Q: What does r²SCAN+rVV10 give for a surface Cl atom (bonded to Ga; level with the surface's top heavy atom; one of 3 alike) of partially Cl-terminated GaN(0001) (three Cl to every four top Ga atoms) (remark: the slab has an unscreened polarization field)?
A: The length of the Cl–Ga bond is 2.17 Å.

Task: estimate the r²SCAN+rVV10 result for a Cl atom (in Cl2Ga; bonded to Ga, and to Ni of the surface) of reacted GaCl3 (split into Cl2Ga (on Ni and Si) and Cl (on Si)) on pristine (010) facet of Pnma NiSi (smallest lattice constant b) (coverage 0.89 per nm²) (remark: the thin slab distorts; the surface is metastable, as it has a lower form; other products may be lower).
Answer: length of the Cl–Ga bond 2.36 Å, length of the Cl-Ni bond to the substrate 2.32 Å and height above the topmost non-hydrogen atom of the adsorbate-free surface 2.2 Å

Task: estimate the r²SCAN+rVV10 result for a Cl atom (bonded to Ga; one of 3 alike) of intact adsorbed GaCl3 on non-crystalline SiO2 carrying 4.1 OH per nm² of surface (coverage 0.69 per nm²) (remark: one small patch, and a learned potential made the glass; the surface is metastable, as it has a lower form).
Answer: length of the Cl–Ga bond 2.13 Å and height above the topmost non-hydrogen atom of the adsorbate-free surface 1.9 Å